First-principles data

## ordered Mg0.75Zn0.25O in #8, (10-1) surface, Mg2O2-terminated, with MgZnO2 beneath and, on the other side, MgZnO2-terminated, with Mg2O2 beneath
DFT-r2SCAN results
average surface energy: 1.40 J/m^2
occupied surface-state level above the bulk VBM: 0.55 eV
average isotropic surface stress (positive = tensile): -1.2 N/m

## CoGa2F9 in #12, (001) surface, terminated by half a layer of F, with Ga beneath
r2SCAN+U results
average surface energy: 0.76 J/m^2
occupied surface-state level above the bulk VBM: 0.32 eV
energy of the lowest unoccupied surface state below the CBM: 0.31 eV
average isotropic surface stress (positive = tensile): -0.4 N/m